{"compound": "h-BN", "space_group": "P63/mmc", "system": "C on B's site next to C on N's site, at the measured lattice, charge +1, spin 1/2, about C2v symmetry, nucleus: B with 2 N at 1.43 Å and 1 C at 1.54 Å, 1.54 Å from the atom with the most spin, mean of 2 alike", "method": "HSE06", "¹¹B nuclear quadrupole coupling eQV_zz/h [MHz]": 4.00, "EFG asymmetry parameter η": 0.06, "net unpaired spin inside the atomic Voronoi polyhedron [electrons]": 0.013, "local s-channel spin population (PAW-sphere projection) [electrons]": -0.004, "N_p↑ − N_p↓ in the atom's PAW sphere [electrons]": -0.005}